DFT results

Calculations on interstitial helium diffusion in tantalum monocarbide [No. 225] with r²SCAN + harmonic transition-state theory (remark: not checked against measurements; the barrier differs much at the rougher settings that chose the path; most of the impurity would be trapped at vacancies, so a measured diffusivity would be lower) yield a common logarithm of the diffusion constant in m² s⁻¹ at 100 °C of -15.1, a common logarithm of the diffusion constant in m² s⁻¹ at 400 °C of -11.1, a common logarithm of the diffusion constant in m² s⁻¹ at 800 °C of -9.2, an activation energy for diffusion from the Arrhenius slope at 400 °C of 0.67 eV and a log10 D0 (D0 in m²/s, T = 400 °C) of -6.1.
Calculations on interstitial chlorine diffusion in tungsten disilicide [No. 139] (along [001], the slowest diffusion direction) with PBEsol + harmonic transition-state theory on rescaled r²SCAN geometries and vibrations (remark: not checked against measurements; most of the impurity would be trapped at vacancies, so a measured diffusivity would be lower) yield a common logarithm of the diffusion constant in m² s⁻¹ at 100 °C of -32.5, a common logarithm of the diffusion constant in m² s⁻¹ at 400 °C of -20.4, a common logarithm of the diffusion constant in m² s⁻¹ at 800 °C of -14.7, an activation energy for diffusion from the Arrhenius slope at 400 °C of 2.01 eV and a log10 D0 (D0 in m²/s, T = 400 °C) of -5.3.
Calculations on interstitial carbon diffusion in niobium disilicide [No. 180] (easiest diffusion direction, lying in (001)) with PBEsol + harmonic transition-state theory on rescaled r²SCAN geometries and vibrations (remark: not checked against measurements) yield a common logarithm of the diffusion constant in m² s⁻¹ at 100 °C of -19.2, a common logarithm of the diffusion constant in m² s⁻¹ at 400 °C of -13.5, a common logarithm of the diffusion constant in m² s⁻¹ at 800 °C of -10.8, an activation energy for diffusion from the Arrhenius slope at 400 °C of 0.95 eV and a log10 D0 (D0 in m²/s, T = 400 °C) of -6.3.
Calculations on He migration by the interstitial mechanism in Ni3Si [Pm-3m] with PBEsol + harmonic transition-state theory on rescaled r²SCAN geometries and vibrations (remark: not checked against measurements; most of the impurity would be trapped at vacancies, so a measured diffusivity would be lower) yield a common logarithm of the diffusion constant in m² s⁻¹ at 100 °C of -11.7, a common logarithm of the diffusion constant in m² s⁻¹ at 400 °C of -9.0, a common logarithm of the diffusion constant in m² s⁻¹ at 800 °C of -7.9, an activation energy for diffusion from the Arrhenius slope at 400 °C of 0.43 eV and a log10 D0 (D0 in m²/s, T = 400 °C) of -5.8.
Calculations on interstitial phosphorus diffusion in vanadium disilicide [No. 180] (P kicks out Si and occupies its site en route, direction of slowest transport, parallel to the (001) plane) with r²SCAN+rVV10 + harmonic transition-state theory on rescaled r²SCAN geometries and vibrations (remark: not checked against measurements; one saddle of the network is mostly a move of host atoms, with an assumed prefactor; a lower path may have been missed; most of the impurity would be trapped at vacancies, so a measured diffusivity would be lower) yield a common logarithm of the diffusion constant in m² s⁻¹ at 100 °C of -26.0, a common logarithm of the diffusion constant in m² s⁻¹ at 400 °C of -17.1, a common logarithm of the diffusion constant in m² s⁻¹ at 800 °C of -13.0, an activation energy for diffusion from the Arrhenius slope at 400 °C of 1.46 eV and a log10 D0 (D0 in m²/s, T = 400 °C) of -6.1.